DFT results

chalcopyrite CdSiAs₂(102) by r2SCAN+rVV10 -> surface energy γ 0.79 J m⁻²
Cu₇Al(100) (space group Fm3̄m, cubic) by DFT-r2SCAN -> surface energy γ 1.73 J m⁻²
U₂Fe₂C₃(201̄) (space group C2/m, monoclinic) by DFT-r2SCAN -> surface energy γ 2.21 J m⁻²
Na₂CaTi₃W₃FeCo₅As₉(101̄0) (space group P31m, trigonal), spin polarization neglected by DFT-r2SCAN -> surface energy γ 1.58 J m⁻²
CdGa2SiAs4 (space group I-42m), (001) surface by r2SCAN+rVV10 -> surface energy γ 0.95 J m⁻²
ZnGa₂GeN₄(110) (space group Pmc2₁, orthorhombic) by DFT-r2SCAN -> surface energy γ 2.01 J m⁻²
Hg4Se3S (space group Pmn21), (110) surface by r2SCAN+rVV10 -> surface energy γ 0.25 J m⁻²
Sr7Ge5N4 (space group P21/m), (001) surface by r2SCAN+rVV10 -> surface energy γ 0.95 J m⁻²
AlSnSbO₆(101̄1) (space group P312, trigonal) by DFT-r2SCAN (remark: may be polar) -> surface energy γ 1.54 J m⁻²
LaNdAl₂O₆(101̄4) (space group R32, rhombohedral) by DFT-r2SCAN -> surface energy γ 1.51 J m⁻²
YZnSn(101̄4) (space group P6₃/mmc, hexagonal) by DFT-PBEsol -> surface energy γ 1.11 J m⁻²
ScMo₂C₂H(010) (space group Immm, orthorhombic) by DFT-PBEsol -> surface energy γ 1.93 J m⁻²
K₃NaMg₂Si₂O₈(112) (space group P4̄, tetragonal) by r2SCAN+rVV10 -> surface energy γ 1.09 J m⁻²
Ru3OsSi4 (space group Im-3m), (110) surface by DFT-r2SCAN -> surface energy γ 1.73 J m⁻²
Be₂GeO₄(110) (space group I4̄2d, tetragonal) by DFT-r2SCAN -> surface energy γ 1.14 J m⁻²
Rb₃TbF₆(101) (space group I4/mmm, tetragonal) by DFT-r2SCAN (remark: perhaps lowered by a distortion) -> surface energy γ 0.47 J m⁻²
BP₃O₆N₂(112̄) (space group P1, triclinic) by DFT-r2SCAN (remark: may be polar) -> surface energy γ 2.03 J m⁻²
W3Mo (space group Pm-3n), (110) surface by DFT-r2SCAN -> surface energy γ 3.70 J m⁻²
BiIrTe(100) (space group P2₁3, cubic) by r2SCAN+rVV10 -> surface energy γ 1.15 J m⁻²
Y4Si3H4Br4F10 (space group C2/m), (001) surface by DFT-r2SCAN -> surface energy γ 0.01 J m⁻²
Mn₄AlSi₃(31̄2̄1) (space group R3, rhombohedral) by DFT-r2SCAN -> surface energy γ 1.74 J m⁻²
ScGa2 (space group Cmcm), (001) surface by r2SCAN+rVV10 -> surface energy γ 1.28 J m⁻²
La₃Lu₅Pd₄(001) (space group Pmm2, orthorhombic) by DFT-r2SCAN -> surface energy γ 0.73 J m⁻²
9R-BaMnO₃(202̄5) by r2SCAN+U -> surface energy γ 1.04 J m⁻²